{"compound": "film of MgAl2O4(110) on α-W(110)", "method": "r2SCAN+rVV10", "remark": "an idealized interface; this method failed its lab check", "reciprocal of the relaxed-ion interface capacitance per unit area [m²/F]": -1.2, "ΔEOT (relaxed ions) [Å]": -0.4}